Computed values

formula	space group	system	theory	remark	result
Ti2Ta2Nb2C3	C2/m	(001) surface, 14.5 Å film	PET-MAD-S 1.6 (machine-learned potential)	-	surface formation energy 2.52 J/m²
hexagonal Zn6TiSc2	P6/mmm	(10-10)-oriented surface, t_film = 12.8 Å	DFT-r2SCAN	-	average DOS within approximately ±0.2 eV of the Fermi level 0.598 states/eV per atom; spin polarization near the Fermi level 1.72 %; maximum spin magnetic moment on a single atom 1.026 μB
tetragonal MoFr2OCl5	I4mm	(100)-oriented surface, t_film = 3.6 Å	DFT-r2SCAN	-	valence band maximum below the vacuum level 5.73 eV
cubic AuSr2Sb	Fm-3m	(110)-oriented surface, t_film = 13.7 Å	DFT-r2SCAN	-	electron affinity χ 2.71 eV
monoclinic ordered TiS0.5Te1.5	Pm	nanosheet, 2L	rMS-RPBEl	-	average DOS within approximately ±0.2 eV of the Fermi level 0.335 states/eV per atom
orthorhombic SnAu2Ba2	Immm	(100)-oriented surface, t_film = 9.5 Å	DFT-HSE06	-	electron work function 2.75 eV
monoclinic ordered In0.875Ga0.125As0.625Sb0.375	Pm	Se_As (site 4 of 5), 1 out of 10	PET-MAD-S 1.6 (machine-learned potential)	-	substitution energy E_sub -0.34 eV
monoclinic Pt3S4Te2	C2/m	Sb_Te, 1 out of 6	rVV10	-	average DOS within approximately ±0.4 eV of the Fermi level 0.292 states/eV per atom
zinc-blende SnC	F-43m	neutral C-on-Sn antisite, 32-atom cell, C-rich	AM05	doubtful: it includes the strain energy of another functional's geometry	E_form 5.35 eV
alpha-cristobalite germanium oxide	P4_12_12	(001)-oriented surface, t_film = 5.4 Å	DFT-PBEsol	-	valence band maximum below the vacuum level 8.09 eV
CrSeBr	P3m1	-	rVV10+SOC	-	maximum spin magnetic moment on a single atom 3.013 μB; magnitude of the largest atomic orbital magnetic moment 0.003 μB
Ti3TaIn2C2	P3m1	(11-20) surface, 7.8 Å film	DFT-PBEsol	-	electron work function 3.61 eV
hexagonal PtTmP	P-6m2	-	DFT-r2SCAN	-	net magnetization 0.54 Bohr magnetons per atom
tetragonal distrontium stannate	P4_2/ncm	S_O (site 1 of 3), 1 out of 16	DFT-HSE06	-	substitution energy E_sub 3.67 eV
rhombohedral La4AsTe3	R-3m	(10-10)-oriented surface, t_film = 5.1 Å	DFT-r2SCAN	-	mean nearest-neighbour distance 3.124 angstrom; height difference between the highest and lowest nuclei in the film 4.085 angstrom; shortest interatomic distance 2.940 angstrom
epsilon-InAu3	-	(001)-oriented surface, t_film = 15.4 Å	r2SCAN+SOC	-	electron work function 4.69 eV
Fe2CoGa	P4/mmm	neutral N interstitial, 32-atom cell	DFT-r2SCAN	-	average DOS within approximately ±0.4 eV of the Fermi level 0.567 states/eV per atom; spin polarization near the Fermi level -38.33 %; total magnetic moment per cell 53.27 μB; maximum spin magnetic moment on a single atom 2.815 μB
orthorhombic InCaSrN	Cmcm	-	DFT-r2SCAN	-	average DOS within approximately ±0.4 eV of the Fermi level 0.310 states/eV per atom
orthorhombic pentatantalum trisilicide	Fmmm	Sn_Si (site 1 of 3), 1 out of 12	AM05	-	average DOS within approximately ±0.4 eV of the Fermi level 0.367 states/eV per atom
tetragonal Cu2BeGeTe4	I-4	neutral Ge_i, periodic cell with 40 atoms	r2SCAN+SOC	-	calculated largest energy gap near the Fermi level 0.415 eV; calculated occupied-unoccupied gap 0.000 eV
AuAg5In2	Pbam	neutral Au vacancy, 32-atom cell	DFT-PBEsol	-	average DOS within approximately ±0.4 eV of the Fermi level 0.297 states/eV per atom
In3PSb2	P-3m1	neutral Sb-on-P antisite, 24-atom cell, from the pure elements	r2SCAN+SOC	doubtful: it includes the strain energy of another functional's geometry	E_form 0.28 eV
tetragonal Ta5Sb4	I4/m	(001)-oriented surface, t_film = 7.0 Å	DFT-r2SCAN	-	surface formation energy 1.77 J/m²
In2Sn3S7	P21/m	-	MS1	-	calculated largest energy gap near the Fermi level 0.764 eV; calculated occupied-unoccupied gap 0.764 eV
monoclinic scandium dioxide	C2/m	Se_O (next to 4 Sc), 1 out of 16	DFT-HSE06	-	lattice parameter a 6.993 angstrom; lattice parameter b 3.397 angstrom; unit-cell parameter c 5.823 angstrom; ⟨dNN⟩ (dopant site, 4-fold coordination) 2.493 angstrom; ΔV_atom/V_atom 9.767 %
monoclinic PdPtTe2Se2	Pc	neutral Te_Se (next to 1 Pd, 2 Pt and 1 Te), 24-atom supercell, elemental reference states	optPBE-vdW	doubtful: it includes the strain energy of another functional's geometry	E_form 0.15 eV
tetragonal Cr2La2CSi2	I4/mmm	(100)-oriented surface, t_film = 6.0 Å	DFT-PBEsol	-	electron work function 3.04 eV
monoclinic KTeOF3	P2_1	neutral V_F (site 1 of 3), 24-atom supercell, elemental reference states	DFT-PBEsol	-	E_form 4.25 eV
hexagonal Nb4HfC3	P6_3/mmc	-	PET-MAD-S 1.6 (machine-learned potential)	-	enthalpy of formation -0.60 eV per atom
tetragonal Pd4YSb2	P4_2/mnm	(001)-oriented surface, t_film = 10.8 Å	DFT-r2SCAN	-	surface formation energy 1.21 J/m²
AlRhFeHf	-	thin (110)-oriented layer, ~9 Å thick	HSE12	doubtful	electron work function 4.16 eV
trigonal Rh3Ge2	P-3m1	neutral V_Rh (12-fold site), Ge-rich limit, 30-atom supercell	MACE-MPA-0 (machine-learned potential)	-	E_form 0.47 eV